r2SCAN+rVV10 predicts that the etch step (*Ge)2GeCl2 + H2O(g) → (*Ge)GeCl2(OH) + *GeH (H2O breaking the Ge-Ge back bond; once the site has reacted with 1 Cl2) on Cl/Ge(100)-(2×1) with Cl-Ge-Ge-Cl dimers (cell area 1.28 nm²) (remark: includes the strain of a crowded layer) has a zero-point correction to the adsorption energy before reaction of 0.07 eV and a zero-point correction to the reaction energy (from the separated reactants to the product) of 0.01 eV.
HSE06 on r2SCAN geometries gives an O atom (bonded to 2 Ga and 1 Zn; 3.09 Å from the defect) at interstitial H (charge -1; as a hydroxyl; nearest metals Ga at 2.5 Å, Zn at 2.5 Å, Zn at 2.5 Å, Ga at 3.0 Å and Ga at 3.0 Å) in amorphous Ga-Zn mixed oxide with a molar Ga-to-Zn ratio of 2:1 (remark: such values missed their lab check; a learned potential made the glass; metals trap two of the electrons; includes a lasting rearrangement of the glass) a quadrupole coupling C_Q of ¹⁷O of 5.26 MHz.
PBEsol gives Au_6 on fully CH₃-terminated Si(111) (one CH₃ on each top Si atom) (best structure from the search, no reaction with the substrate) (remark: the same calculation in r2SCAN+rVV10 missed its lab check; may include a change of the surface itself; an atom lies within the surface; includes the cost of raising sunken adatoms to the surface; the intact adatom is only metastable; rests on an intact structure that is metastable against reacting with the surface) a binding energy per atom against isolated adatoms (positive if bound) of 1.08 eV.
LAK on r2SCAN geometries predicts that an O atom (bonded to 1 Ga and 2 Zn; 3.13 Å from the defect) at interstitial H (charge -1; as H on metal; nearest metals Zn at 1.6 Å, Zn at 1.7 Å, Zn at 2.8 Å, Zn at 3.1 Å and Zn at 3.2 Å) in amorphous Ga-Zn mixed oxide with a molar Ga-to-Zn ratio of 1:5 (remark: such values missed their lab check; a learned potential made the glass; usually not the lowest form at this charge; includes a lasting rearrangement of the glass; the sign means little, as η is near 1) has a quadrupole coupling C_Q of ¹⁷O of -4.25 MHz.